First-principles data

formula  space group  system  method  result
HfSnPtTe6  P3m1  at 4.5 GPa  TM  mean density of states in a window of roughly ±0.2 eV centred on E_F 0.386 states/eV per atom
NbMo3Co3  P-6m2  ε_[11-20] = -2.25%, uniaxial  HSEsol  mean density of states in a window of roughly ±0.2 eV centred on E_F 0.617 states/eV per atom
YSn3  Cmcm  at 2 GPa  MS-B86bl  mean density of states in a window of roughly ±0.2 eV centred on E_F 0.376 states/eV per atom
Gd2Rh3Al  R-3m  at 5 GPa  DFT (PBEsol)  mean density of states in a window of roughly ±0.2 eV centred on E_F 0.450 states/eV per atom; spin polarization P close to the Fermi level -1.22 %; largest atomic spin magnetic moment 6.804 μ_B